With r2SCAN+U+rVV10, we obtain for VMnLiI6 in P312 a theoretical smallest direct gap of 0.53 eV.

Calculations on Fe2BaS3 in Cmcm with r2SCAN yield a theoretical smallest direct gap of 1.07 eV.

Calculations on Re2FeO8 in C2/m with r2SCAN+U yield a theoretical smallest direct gap of 1.93 eV.

Calculations on Ga2Sr3As4 in C2/c with HSE06 yield a theoretical smallest direct gap of 1.47 eV.

With HSE06, we obtain for Lu(OH)3 in Cc a theoretical smallest direct gap of 6.51 eV.

Calculations on MgK2SiS4 in I-42m with HSEsol yield a theoretical smallest direct gap of 4.84 eV and a crystallographic density Dx of 2.36 g/cm³.

With HSE06, we obtain for MgPbBr4 in P2/c a theoretical smallest direct gap of 4.08 eV.

Calculations on Ca2AgFeO6 in P21/c with r2SCAN+U yield a theoretical smallest direct gap of 0.33 eV.

With HSE06, we obtain for HgNaF4 in I-4m2 a theoretical smallest direct gap of 2.43 eV and a crystallographic density Dx of 4.96 g/cm³.

With HSE06, we obtain for NiNaF3 in Pm-3m a theoretical smallest direct gap of 5.98 eV.

Calculations on FeCuK2F6 in Fm-3m with HSE06 yield a theoretical smallest direct gap of 1.37 eV.

With HSE06, we obtain for Rb3Au3Bi2 in R-3m a theoretical smallest direct gap of 1.62 eV.